At the r2SCAN on r2SCAN+rVV10 geometries level, an N atom (bonded to N, and to Zn of the surface) of intact adsorbed N2O on bare amorphous InGaZnO<sub>4</sub> substrate (adsorbed at an areal density of 0.86/nm²) (remark: one small patch, and a learned potential made the glass) shows a Bader charge of N (ground state) of 0.25 e.
At the GGA-PBEsol level, a He interstitial defect (He<sub>i</sub>) in β-Ga<sub>2</sub>O<sub>3</sub> (in the lowest-energy configuration along its migration path) (remark: not checked against measurements) shows a relaxation volume (charge 0) of 5.2 Å³.
According to RPBE on r2SCAN+rVV10 geometries, a short-circuited CoAl/BaTiO<sub>3</sub>/CoAl (001) heterostructure with Co-terminated CoAl and with BaTiO<sub>3</sub> in the tetragonal P4mm phase (16 cation planes thick, ending in TiO2 below and BaO above, CsCl-type CoAl strained to fit the film, abrupt single-domain model, polarized toward the top interface) (remark: the same calculation in HSE06 missed its lab check; carriers spilled into the film in r2SCAN+rVV10, so barriers and fields reflect a pinned band edge, not the interface) has an electron barrier (interface that the polarization points away from) of 0.42 eV, an electron barrier (interface that the polarization points toward) of -0.20 eV, a hole barrier (interface that the polarization points away from) of 1.47 eV and a hole barrier (interface that the polarization points toward) of 2.09 eV.
At the PBEsol on HSE06 geometries level, Ga on In's site next to a vacancy of In in bixbyite In2O3 (Ia-3) (charge 0, spin 1/2, on the In site with 6 O at a mean 2.19 Å and the In site with 6 O at a mean 2.19 Å, about C1 symmetry, nucleus: O with 1 O at 1.31 Å and 2 In at 2.44 to 2.47 Å, 1.31 Å from the atom with the most spin) (remark: the sign means little, as η is near 1) shows a quadrupole coupling eQVzz/h of ¹⁷O of -13.4 MHz.
According to ωB97M-V//ωB97X-D3(BJ), the gas-phase dissociative electron attachment e⁻ + BH2(iPr) → BH2⁻ + iPr (remark: not checked against measurements; a ground state's spin is unsure) has a thermochemical threshold energy at 0 K of 3.95 eV.
At the r2SCAN with semicore states level, an O atom (bonded to 4 In at 2.11 to 2.63 Å) in non-crystalline In–Ga–Zn oxide with [In]:[Ga]:[Zn] = 4:1:1 (quenched sample no. 4, free of defects) (remark: such values missed their lab check; a learned potential made the glass) shows a quadrupole coupling C_Q of ¹⁷O of -3.31 MHz.
At the ωB97X-D3(BJ) level, gaseous SiI(NMe2)2⁺ (singlet, cation of: bis(dimethylamido)iodosilicon) shows a Hirshfeld charge on the Si atom of 0.53 e, a Hirshfeld charge on the I atom of 0.16 e and a Hirshfeld charge on each dimethylamido ligand of 0.15 e.
According to HSE06 on r2SCAN geometries, Sb-doped InGaZnO<sub>4</sub> (R3m, 25% of Zn sites substituted, 3.1×10²¹ cm⁻³) (crystal with separate Ga and Zn layers, neutral dopants in a periodic supercell, undoped r2SCAN lattice parameters, C<sub>s</sub> site symmetry, without SOC) (remark: not checked against measurements; the valence band edge is ill-defined) has a computed mean energy of the Sb s level in the gap (above the valence band edge) of 1.72 eV, a computed bottom of the Sb s level in the gap (above the valence band edge) of 1.27 eV, a computed top of the Sb s level in the gap (above the valence band edge) of 1.92 eV, a filling of the Sb s level in the gap of 100 % and a share on Sb of the Sb s level in the gap of 32 %.
According to TASK on r2SCAN geometries, Si<sub>3</sub>Ge in the P-4m2 structure with 2.08% substitution of Si by Al (7.5×10²⁰ cm⁻³) (ordered alloy, periodic array of neutral dopants, site beside 2 Si and 2 Ge, at the undoped r2SCAN lattice, site symmetry mm2, no spin-orbit coupling) (remark: the same calculation in HSE06 missed its lab check; another form is close in energy, and other methods may prefer it) has a computed change in the band gap (undoped host with as many holes in jellium) of 0.017 eV, an optical effective mass (undoped host with as many holes in jellium) of 0.316 m_e and a unscreened plasma energy (undoped host with as many holes in jellium) of 1.81 eV.
According to transition-state theory on r2SCAN+rVV10 (no better than guessing on published processes), the initial uptake of HfCl4 after the inhibitor pyridine (100 Pa; a full layer wherever it stays) on bare Cu(111) versus amorphous Al2O3 with 7.2 OH per nm² (precursor at 10 Pa) (remark: this method missed its lab check on sticking probabilities; first steps on ideal surfaces, not a film's selectivity; one patch of a glass that a learned potential made; the limits are for a further step that takes 1 s or no time; the slab has a lower form; this approach missed its lab check on selectivity; uptake on Al2O3 may be too high; uptake on Cu(111) is rough) has a lower limit of log10 of the uptake rate on Cu(111) over that on Al2O3 (150 °C) of -20.7, a lower limit of log10 of the uptake rate on Cu(111) over that on Al2O3 (250 °C) of -19.8, a lower limit of log10 of the uptake rate on Cu(111) over that on Al2O3 (350 °C) of -7.2, a upper limit of log10 of the uptake rate on Cu(111) over that on Al2O3 (150 °C) of -10.7, a upper limit of log10 of the uptake rate on Cu(111) over that on Al2O3 (250 °C) of -9.4 and a upper limit of log10 of the uptake rate on Cu(111) over that on Al2O3 (350 °C) of 0.0.
At the r2SCAN ΔSCF on r2SCAN+rVV10 geometries level, a C atom (bonded to H, O and 2 C) of intact adsorbed AlMe2(OiPr) on NH<sub>2</sub>/NH-terminated a-Si<sub>3</sub>N<sub>4</sub> (4.3 NH<sub>2</sub> nm⁻², 4.3 NH nm⁻²) (adsorbed at an areal density of 0.86/nm²) (remark: not checked against measurements; one small patch, and a learned potential made the glass; the surface is metastable, as it has a lower form) shows a core-level C 1s binding-energy shift (relative to C bonded to H, O and 2 C in gaseous AlMe2(OiPr)) of -1.72 eV, an initial-state part of the C 1s shift (relative to C bonded to H, O and 2 C in gaseous AlMe2(OiPr)) of -0.78 eV and a final-state (screening) part of the C 1s shift (relative to C bonded to H, O and 2 C in gaseous AlMe2(OiPr)) of -0.94 eV.
At the RPBE at r2SCAN's lattice level, a Ge–C defect pair (Ge<sub>Si</sub>–C<sub>i</sub>) in c-Si (charge state -1, Cs symmetry) shows a mean distance from C to 3 Si neighbours (for the defect's C, 64-site cell, one k-point) of 1.793 Å.
According to PBEsol ΔSCF on r2SCAN+rVV10 geometries, a surface Si atom (bonded to 3 Si and 4 Ti, and to O of the adsorbate; level with the adsorbate-free surface's top heavy atom) beside intact adsorbed CF3COOH on bare C54-TiSi2(001) (coverage 0.64 per nm²) (remark: its lab check passed, but had no case like this; the thin slab distorts; the surface is metastable, as it has a lower form) has a core-level Si 2p3/2 binding energy (from the Fermi level, calibrated to one measured line) of 99.94 eV and a core-level Si 2p3/2 binding-energy shift (relative to the substrate's own line) of 0.79 eV.
At the r2SCAN+rVV10 level, a surface Si atom (bonded to 4 O, and to N of the adsorbate; 1.5 Å below the adsorbate-free surface's top heavy atom) beside intact adsorbed NMe3 on surface of dried amorphous SiO<sub>2</sub>, with exposed Si atoms under strain and 1.4 free OH per square nanometre (adsorbed at an areal density of 0.69/nm²) (remark: one small patch, and a learned potential made the glass; the surface is metastable, as it has a lower form) shows a shortest bond length Si-O of 1.71 Å, a longest bond length Si-O of 1.75 Å and a bond length Si-N (to the adsorbate) of 1.95 Å.
At the HSE06 band edges on the r2SCAN+rVV10 line-up level, a tetragonal PbTiO<sub>3</sub>(001) film (space group P4mm) between two short-circuited RuO<sub>2</sub>-terminated SrRuO<sub>3</sub>(001) electrodes (17 cation planes thick, ending in PbO, cubic perovskite SrRuO3 strained to fit the film, abrupt single-domain model, with Ba in place of all the outermost cations at its top interface, polarized toward the top interface) (remark: this method missed its lab check; carriers spilled into the film in r2SCAN+rVV10, so barriers and fields reflect a pinned band edge, not the interface) shows an electron barrier (interface that the polarization points away from) of 1.63 eV, an electron barrier (interface that the polarization points toward) of 0.21 eV, a hole barrier (interface that the polarization points away from) of 1.20 eV and a hole barrier (interface that the polarization points toward) of 2.62 eV.
At the PBEsol ΔSCF on r2SCAN+rVV10 geometries level, a-HfO<sub>2</sub> (6.7 F/nm²) (remark: its lab check passed, but had no case like this; one small patch, and a learned potential made the glass; the surface is metastable, as it has a lower form) shows a core-level O 1s binding energy (interior line, about 7 Å deep, from the vacuum level, calibrated to one measured line) of 535.78 eV.
At the RPBE level, the Σ35 (513)[11-2] symmetric tilt grain boundary in rock-salt TiC (remark: not checked against measurements) shows a grain boundary energy of 2.041 J/m².
According to HSE06 ΔSCF on r2SCAN geometries, a Zn atom (neighbours O at 1.92, 2.01 and 2.13 Å; H at 1.59 Å; nearest metal Zn at 2.86 Å; 1.59 Å from the defect) at interstitial H (charge -1; as H on metal; nearest metals Zn at 1.6 Å, Zn at 1.7 Å, In at 2.9 Å, In at 3.1 Å and Zn at 3.3 Å) in non-crystalline In–Ga–Zn oxide with [In]:[Ga]:[Zn] = 2:1:3 (remark: not checked against measurements; a learned potential made the glass; usually not the lowest form at this charge; without the cell's charged background, about 0.2 eV higher per unit of positive charge) has a core-level Zn 2p binding-energy shift (relative to its element's mean in the defect-free film) of 0.42 eV.
According to PBEsol on rescaled r2SCAN geometries, a freestanding 0.59-nm-diameter nanowire oriented along the [001] direction of tetragonal Mo<sub>2</sub>N (I4<sub>1</sub>/amd) (longitudinal transport at 300 K, one 18-atom Mo<sub>12</sub>N<sub>6</sub> unit per period) (remark: not checked against measurements) has a ballistic conductance (Fermi level shifted by -0.2 eV) of 2.20 G₀, a ballistic conductance (Fermi level shifted by -0.1 eV) of 1.42 G₀, a ballistic conductance (Fermi level shifted by +0.1 eV) of 0.876 G₀ and a ballistic conductance (Fermi level shifted by +0.2 eV) of 1.81 G₀.
According to LAK, D024 ZrPt<sub>3</sub> (P6<sub>3</sub>/mmc) (r2SCAN lattice parameters and atomic positions) has a ballistic conductance per area (across the (0001) plane) of 0.168 ×10¹⁵ S/m², a ballistic conductance per area (across the (10-10) plane) of 0.105 ×10¹⁵ S/m², a ballistic conductance per area (across the (11-20) plane) of 0.105 ×10¹⁵ S/m² and a ballistic conductance per area (across the (10-11) plane) of 0.122 ×10¹⁵ S/m².
At the GGA-PBEsol level, the A-type step on the (111) surface of NiSi<sub>2</sub> (fluorite structure, unreconstructed, terraces terminated by a complete Si-Ni-Si trilayer, single-layer step, from vicinal (223) with terrace width 15.4 Å, third most stable edge termination in PBEsol at mid-range chemical potentials, lowest-coordinated atom 4-fold Ni, Si deficit of 1 per period relative to bulk plus terraces, for the 4-fold coordinated Ni atom (2.80 Å cutoff)) shows an outward displacement from the bulk site (normal to the vicinal surface) of -0.20 Å, a mean change in its bond lengths from the bulk of -5.2 % and a centre of its occupied d states (relative to the Fermi level) of -2.37 eV.
At the r2SCAN + harmonic transition-state theory level, V_O near the interfaces of a HfO<sub>2</sub>/SiO<sub>2</sub> bilayer on Si(001) (0.3 Å into the Si from interface 1, the upper (001) face of Si against SiO2, total charge +1, reaction: Si-H-Si → Si-Si + H on a nearby anion) (remark: one path at one site in one model; only H's modes are counted; no tunnelling; not checked against measurements) shows a kinetic isotope effect on the forward rate, hydrogen over deuterium (at 125 °C) of 1.6 and a kinetic isotope effect on the forward rate, hydrogen over deuterium (at 400 °C) of 1.5.
According to rev-vdW-DF2, RhCl(CO)<sub>2</sub> adsorbed on Rh(111) already carrying 6.0 O adatoms per square nanometre (1.01 nm² surface supercell) has a net Bader charge on the adsorbate of 0.21 e, a work function change on adsorption of -0.48 eV and a highest harmonic wavenumber of the adsorbate of 2069 cm-1.
At the RPBE level, HBr adsorbed on bare Pd(111) (coverage 0.95 per nm², reacted: split into Br (on Pd) and H (on Pd), 1 Br-H bond opened) (remark: the same calculation in r2SCAN+rVV10 missed its lab check) shows a reactive adsorption energy from the gas (negative if exothermic) of -1.37 eV.